[PBE+D3(BJ)] Al3Ga5S3Se3Te2 (#156): density = 4.295 g/cc, average distance from each atom to its closest neighbor = 2.453 Å, unit-cell parameter a = 3.774 Å, c = 31.91 Å, average distance between Ga and its 4 nearest neighbours = 2.482 Å, average distance between Al and its 4 nearest neighbours = 2.459 Å
[DFT (r2SCAN)] (010)-oriented orthorhombic barium iodide surface, 10.9-Å-thick slab: theoretical bandgap = 4.6 eV
[DFT (PBEsol)] (11-20)-oriented As2BeGe surface (#156), 5.7-Å-thick slab: E_vac − E_F = 5.3 eV
[DFT (PBEsol)] wurtzite cadmium sulfide, Li at the Cd position (Li_Cd), 1 out of 18: substitution energy = 0.1 eV
[PBE+D3] zinc-blende indium phosphide (#216) (remark: doubtful: it includes the strain energy of another functional's geometry): formation energy = -0.3 eV atom⁻¹ [observed: formation enthalpy -88.7 kJ/mol, or -0.46 eV/atom (298 K)]
[DFT (PBEsol)] R8 tin (#148): density = 6.528 g/cc, average distance from each atom to its closest neighbor = 2.849 Å, unit-cell parameter a = 11.29 Å, c = 6.572 Å, average distance between Sn and its 4 nearest neighbours = 2.874 Å [observed: Sn (β (white), I41/amd): density 7290 kg/m³, or 7.29 g/cm³ (293 K)]
[DFT (LDA)] BAs (boron arsenide) (#194), 2D slab, 1L nanosheet: ionization potential (IP) = 5.0 eV
[RPBE] (100)-oriented IrNiSi2 surface (#31), 7.0-Å-thick slab: E_vac − E_F = 4.7 eV